Calculated properties

crystal; symmetry; case; method; remark; result; experiment
ordered Hg0.25Cd0.75S0.5Se0.5; P3m1, #156; +3% (0001) biaxial strain, out-of-plane dimension fixed; SevenNet-l3i5+D3(BJ) (machine-learned potential); -; lowest optical phonon at the zone centre (negative if imaginary) 24.88 cm⁻¹; -
ordered P2Se0.5S2.5; Cm, #8; at a pressure of 0.5 GPa; PBE+D3(BJ); without LO-TO splitting; highest zone-center phonon frequency 438 cm-1; -
SmMn2AlAs; I4mm, #107; -; r2SCAN; -; net magnetic moment 2.21 μB/atom; -
CoAl3; R-3m; -; MACE-MPA-0 (machine-learned potential); -; bulk modulus 97 GPa; -
ordered Mg0.75Zn0.25O; C2/m, #12; +1.5% (001) biaxial strain, out-of-plane dimension fixed; PBE; -; calculated smallest direct gap 3.196 eV; -
CdSiS2; P-6m2, #187; -; rSCAN; doubtful: it includes the strain energy of another functional's geometry; formation energy -0.18 eV/atom; -
layered hexagonal AlN; -; initial space group P63/mmc; PBEsol; doubtful; static dielectric constant 19.2; AlN (phase not stated): static permittivity = 8.5 (ceramic, liquid-phase sintered)
Ag4Cu5Sn2Sb; Cm, #8; biaxially strained by -4.5% in the (001) plane; PBEsol; doubtful; longest distance from Sb to its first shell of neighbours 2.958 Å; -
CsCl-type YZn; -; biaxially strained by +2% in the (111) plane; PET-MAD-S 1.6 (machine-learned potential); -; "energy relative to the unstrained cell 7.376 meV/atom; mean in-plane stress, positive in tension 2.525 GPa"; -
ordered In0.5Ga0.5P0.5As0.5; R3m, #160; biaxially strained by -1% in the (0001) plane; PBE; -; volume 24.7 Å³/atom; -
SnFeGe; Ima2; spins alternating (001) planes; r2SCAN; doubtful: it includes the strain energy of another functional's geometry; energy relative to the ferromagnetic start -79.38 meV per Fe atom; -
ScAlSiO; R-3m, #166; -; r2SCAN; -; formation energy -1.57 eV/atom; -
rutile NiF2; P42/mnm, #136; -; PBE+U; -; largest spin moment on one atom 1.840 μB; ordered moment = 2 μB (tetragonal, for Ni, 23 K)
SnHfSi2O8; Imm2, #44; -; MACE-MPA-0 (machine-learned potential); -; volume 10.3 Å³/atom; -
La2Co2GaAs; Imm2, #44; -; PBEsol; -; volume 20.1 Å³/atom; -
CdPtF6; R-3, #148; in the unit cell of ZnPtF6; PBE; without LO-TO splitting; highest zone-center phonon frequency 594 cm-1; -